## WSi₂ (tungsten silicide) (space group I4/mmm, #139), nitrogen atoms inserted at random interstitial positions, 5.8 per 100 lattice sites
r²SCAN on PBEsol geometries results
rough share of the projected density of states at the Fermi level (on W): 84 %
rough share of the projected density of states at the Fermi level (on Si): 13 %
rough share of the projected density of states at the Fermi level (on N): 3 %